Computed values

Calculations on an O atom (bonded to 1 In and 3 Zn; 3.92 Å from the defect) at interstitial H (charge -1; as H on metal; nearest metals Zn at 1.6 Å, In at 2.1 Å, Zn at 2.1 Å, Ga at 3.0 Å and In at 3.2 Å) in amorphous InGaZnO4 of low density (4.75 g/cm³) with r2SCAN meta-GGA (remark: such values missed their lab check; a learned potential made the glass; usually not the lowest form at this charge) yield a quadrupole coupling C_Q of ¹⁷O of 2.28 MHz and a field-gradient asymmetry η of 0.56.

With r2SCAN meta-GGA, we obtain for interstitial C in zinc-blende GaP (F-43m) (remark: this charge state isn't settled) a Bader charge of the C atom (defect charge 0) of -1.61 e.